DFT results

We ran DD-PBE0 on HSE06 geometries on Ti on Hf's site next to Y on Hf's site in HfO2 in Pca21 (charge 0, spin 1/2, about C1 symmetry, nucleus: Ti with 7 O at 1.88 to 2.29 Å, part of the defect, 2.15 Å from the atom with the most spin) (remark: a lower, rearranged state exists; the electron may be partly the host's own) and found that its ∫(ρ↑ − ρ↓) dV over the atom's Voronoi cell is -0.037 electrons. We ran HSE06 on the (Cu(i) + Ge(Si)) complex in c-Si (charge 0, spin 1/2, about C2v symmetry, nucleus: Si with 4 Si at 2.35 Å, 4.77 Å from the atom with the most spin, mean of 2 alike) (remark: probably depends on the cell's size) and found that its ∫(ρ↑ − ρ↓) dV over the atom's Voronoi cell is 0.028 electrons, its s-orbital spin population in the atom's PAW sphere is 0.008 electrons and its p-orbital spin population in the atom's PAW sphere is 0.007 electrons. When the (F(i) + Ga(Si)) complex in 4H-SiC (4H polytype, charge -1, spin 1/2, on the hexagonal site of Si, about C1 symmetry, nucleus: Si with 4 C at 1.83 to 1.89 Å, 1.83 Å from the atom with the most spin, mean of 2 alike) is calculated with DD-PBE0 on HSE06 geometries (remark: this charge is never the stable one), the ∫(ρ↑ − ρ↓) dV over the atom's Voronoi cell is 0.012 electrons. When the (Sb(Si) + P(Ge)) complex in zinc-blende Si0.5Ge0.5 (an ordered alloy, charge +1, spin 1/2, about C3v symmetry, nucleus: Si with 4 Ge at 2.40 Å, 5.83 Å from the atom with the most spin, mean of 3 alike) is calculated with r²SCAN on HSE06 geometries, the ∫(ρ↑ − ρ↓) dV over the atom's Voronoi cell is 0.015 electrons. When a Zn(Hf) center in ordered Hf0.5Zr0.5O2 in No. 7 (polar orthorhombic phase, Hf and Zr in alternate (001) planes, charge -1, spin 1/2, about C1 symmetry, nucleus: Hf with 7 O at 2.02 to 2.26 Å, 2.26 Å from the atom with the most spin) is calculated with DD-PBE0 on HSE06 geometries (remark: this charge is never the stable one), the ∫(ρ↑ − ρ↓) dV over the atom's Voronoi cell is -0.011 electrons. We ran DD-PBE0 on HSE06 geometries on interstitial Ir in α-quartz SiO2 in P3221 (charge 0, spin 1/2, about C1 symmetry, nucleus: Si with 4 O at 1.64 to 2.03 Å and 1 Ir at 2.25 Å, 2.25 Å from the atom with the most spin) and found that its ∫(ρ↑ − ρ↓) dV over the atom's Voronoi cell is -0.020 electrons. We ran r²SCAN on HSE06 geometries on Ir on Al's site in wurtzite AlN in P63mc (charge +1, spin 1/2, about C1 symmetry, nucleus: Ir with 4 N at 1.97 to 2.06 Å, part of the defect and with the most spin) and found that its ∫(ρ↑ − ρ↓) dV over the atom's Voronoi cell is 0.547 electrons. We ran HSE06 on a substitutional vanadium impurity at the aluminum site in sapphire (Al2O3) (charge 0, spin 1, about C3 symmetry, nucleus: V with 6 O at 1.94 to 2.03 Å, part of the defect and with the most spin) and found that its ∫(ρ↑ − ρ↓) dV over the atom's Voronoi cell is 1.832 electrons, its s-orbital spin population in the atom's PAW sphere is 0.010 electrons, its p-orbital spin population in the atom's PAW sphere is 0.015 electrons and its d-orbital spin population in the atom's PAW sphere is 1.815 electrons. We ran r²SCAN on HSE06 geometries on C on O's site next to Hf on Zr's site in monoclinic ZrO2 in P21/c (charge -1, spin 1/2, on the O site with 4 Zr at a mean 2.21 Å, about C1 symmetry, nucleus: C with 3 Zr at 2.17 to 2.27 Å and 1 Hf at 2.23 Å, part of the defect and with the most spin) (remark: this charge is never the stable one) and found that its ∫(ρ↑ − ρ↓) dV over the atom's Voronoi cell is 0.683 electrons. We ran HSE06 on the (H(i) + Si(Y)) complex in cubic Y2O3 in No. 206 (charge +1, spin 1/2, on the Y site with 6 O at a mean 2.28 Å, about C1 symmetry, nucleus: Si with 3 O at 1.66 to 1.67 Å, part of the defect and with the most spin) (remark: this charge is never the stable one) and found that its ∫(ρ↑ − ρ↓) dV over the atom's Voronoi cell is 0.374 electrons, its s-orbital spin population in the atom's PAW sphere is 0.094 electrons, its p-orbital spin population in the atom's PAW sphere is 0.134 electrons and its d-orbital spin population in the atom's PAW sphere is 0.025 electrons.